dissociation of adsorbed CHCHCHCHC to adsorbed CHCHCHC and CH on Si-terminated TiSi(210) (lattice constants b < c < a) by optB88-vdW//rev-vdW-DF2 (remark: the same calculation in rev-vdW-DF2 missed its lab check; the barrier may be too low, as DFT didn't follow the whole path) -> activation energy from the adsorbed reactant 1.23 eV
amorphous mixed oxide of indium, gallium and zinc in the atomic proportions 10:1:1, Ga atom (with a share of the trapped electrons; neighbours O at 1.84, 1.88 and 1.91 Å; nearest metal In at 2.86 Å; 1.61 Å from the defect) at an O vacancy holding one H (charge -1; as H on metal; the missing O was bonded to 3 In; nearest metals Ga at 1.6 Å, In at 2.1 Å, In at 2.1 Å, In at 2.2 Å and In at 3.9 Å) by DFT-r2SCAN (remark: not checked against measurements; a learned potential made the glass; it may ionize in a larger cell; metals trap two of the electrons, and in HSE06 such forms are almost never as stable as charge +1; without the cell's charged background, about 0.2 eV higher per unit of positive charge; with the core hole its sign may differ) -> initial-state chemical shift of the Ga 1s binding energy from its mean in the defect-free film 0.26 eV, change in the atom's initial-state Ga 1s binding energy on introducing the defect 0.34 eV